DFT results

Within DFT-LDA, PbZrN2 [I-42d] (remark: doubtful: it includes the strain energy of another functional's geometry) is found to have a formation energy of -0.70 eV/atom.

Within r2SCAN+D3(BJ), C12H16CdN2S8 [C2/m] (+1.6% biaxial strain in the (010) plane) (remark: doubtful) is found to have a hole mass (harmonic mean over directions) of 2.933 m_e.